Simulation summary

tetragonal NaZnSb (P4/nmm), Ag-on-Zn substitution, substituted fraction x = 1/8 by PBE => density of states within about 0.4 eV of the Fermi energy 0.155 states/eV per atom
tetragonal ordered TiW$_{0.5}$Mo$_{0.5}$Al$_6$ (I4/mmm) by PBE => density of states within about 0.4 eV of the Fermi energy 0.341 states/eV per atom